Simulation summary

Task: estimate the r²SCAN result for the F_Rh–O_i pair (with F off-center) in cubic Rh (Fm-3m) (108-site cell, d(F–O) = 3.93 Å, 1 host neighbor in common, CN(F–Rh) = 1, CN(O–Rh) = 4).
Answer: minimum O-Rh distance 1.91 Å